Computed values

formula  space group  functional  atomic volume [Å³ per atom]
Rb$_2$FCl  P4/mbm, tetragonal  SevenNet-0 (machine-learned potential)  29.0
In$_3$AsP$_2$  Cc, monoclinic  GGA-PBEsol  26.3